First-principles data

1. Zn2Sn2As3P (C2), neutral Sn vacancy, Sn-rich: r2SCAN+rVV10 (remark: ends as As on Sn's site beside a vacancy of As) formation energy E_f 2.1 eV
2. tetragonal F2OSb2Sr2Ti2 (I4/mmm, No. 139), neutral fluorine-site vacancy, under fluorine-rich conditions: r²SCAN formation energy E_f 6.4 eV
3. cubic Ba3O12Ta4 (Im-3m, No. 229), neutral oxygen-site vacancy, under oxygen-rich conditions: r²SCAN formation energy E_f 7.1 eV
4. monoclinic Cu2Sn2Sr (C2/m, No. 12), neutral strontium-site vacancy, under strontium-rich conditions: r²SCAN formation energy E_f 3.4 eV